Computed values

1. F6TaZn in P312: DFT-PBEsol (remark: doubtful: a missing or small moment may come from starting with too little spin, or none) energy of formation -2.66 eV per atom
2. CoIrMnSn in Pmmm: OFR2 energy of formation -0.11 eV per atom
3. BiCsKLi in R3m: SCAN+rVV10 energy of formation -0.45 eV per atom
4. YRuP in P-62m: DFT-HSE06 (remark: doubtful: it includes the strain energy of another functional's geometry) energy of formation -1.30 eV per atom